Simulation summary

| Crystal | Space group | System | Functional | Remark | Heat of formation [eV/atom] |
|---|---|---|---|---|---|
| TlMnOSe | P4/nmm | - | r2SCAN meta-GGA | - | -0.81 |
| BaVSSe2 | Amm2 | spins ferromagnetic | vdW-DF-cx | doubtful: it includes the strain energy of another functional's geometry | -1.48 |
| B4PNSb2 | Pmm2 | - | DFT (PBEsol) | - | 0.40 |
| Pd2GeO6 | C2/m | - | RPA@r2SCAN | - | -0.81 |